First-principles data

* Nb4V2Mo3 (P-3m1), (11-20) facet, 9.0 Å slab: vdW-DF-cx (remark: doubtful) density of states within about 0.2 eV of the Fermi level 1.107 states/eV per atom
* NiPd2Cd4 (I4/mmm): SOGGA density of states within about 0.4 eV of the Fermi level 0.379 states/eV per atom
* MgLaPdSi2 (I-4m2), (100) surface, 8.3 Å film: r²SCAN work function 3.68 eV
* zirconium silicon sulfide (ZrSiS) (P4/nmm), zinc atom occupying a silicon lattice site (ZnSi), on 1 of 8 sublattice sites: SCAN (remark: doubtful: it includes the strain energy of another functional's geometry) substitution energy 0.72 eV